Simulation summary

At the PBEsol+D3 level, As$_2$S$_2$Se (I4$_1$md) (remark: doubtful: it relaxed to a cell whose proportions differ from the given one's by over 8%) shows a formation energy per atom of 0.0 eV per atom.